Task: estimate the HSE result for an interstitial lithium atom in N57.14Si42.86 glass (remark: this method failed its lab check in oxides; a learned potential made the glass; the carrier often lies away from the defect).
Answer: standard deviation of the (+1/0) charge transition level above the VBM across sites 0.48 eV

Task: estimate the HSE result for Ti on Hf's site in amorphous HfAl2O5 (remark: this method failed its lab check; a learned potential made the glass; the carrier often lies away from the defect).
Answer: standard deviation of the (+1/0) charge transition level above the VBM across sites 0.36 eV